monoclinic TlV₃O₉(100) (space group C2/c, No. 15) was studied in DFT-r2SCAN, where its ionization energy equals 7.51 eV.
orthorhombic CdAlSbTe(010) (space group Pca2₁, No. 29) was studied in DFT-r2SCAN, where its ionization energy equals 5.09 eV.
Within DFT-r2SCAN, orthorhombic CaLa₂O₄(100) (space group Cmce, No. 64) is found to have an ionization energy of 5.28 eV.
Within DFT-r2SCAN, orthorhombic Sr₂BiVO₆(130) (space group Cmc2₁, No. 36) is found to have an ionization energy of 4.79 eV.
Within r2SCAN+rVV10, the (010) face of monoclinic lithium zinc orthogermanate (Li₂ZnGeO₄) (space group Pc, No. 7) is found to have an ionization energy of 6.47 eV.
orthorhombic BaZnGeSe₄(110) (space group Ama2, No. 40) was studied in DFT-r2SCAN, where its ionization energy equals 5.81 eV.
monoclinic CuGa₃As₂Te₂(101) (space group C2, No. 5) was studied in DFT-r2SCAN, where its ionization energy equals 5.05 eV.
monoclinic Ca₂FeSbO₆(101) (space group P2₁/m, No. 11) was studied in DFT-r2SCAN, where its ionization energy equals 4.73 eV.
Within r2SCAN+U, the (010) face of orthorhombic iron(III) antimonate (FeSbO₄) (space group Cmmm, No. 65) is found to have an ionization energy of 7.95 eV.
Within DFT-r2SCAN, monoclinic LiMnTiO₄(001) (space group C2/c, No. 15) is found to have an ionization energy of 5.09 eV.
Within DFT-r2SCAN, monoclinic YTa₃O₉(102̄) (space group P2₁/m, No. 11) is found to have an ionization energy of 7.15 eV.
Within DFT-r2SCAN, the (010) surface of Ga3AlO6 (space group P-1) is found to have an ionization energy of 7.20 eV.